Computed values

HSE06 run on wurtzite GaN in No. 186, (Si(Ga)–Mn(Ga)) defect complex, charge +1, spin 2, about Cs symmetry, nucleus: Ga with 4 N at 1.94 to 1.98 Å, 3.19 Å from the atom with the most spin (remark: the isotropic part lacks core polarization) finished: principal ⁶⁹Ga hyperfine value (smallest in size) = 12.0 MHz, principal ⁶⁹Ga hyperfine value (middle in size) = 12.1 MHz, principal ⁶⁹Ga hyperfine value (largest in size) = 14.1 MHz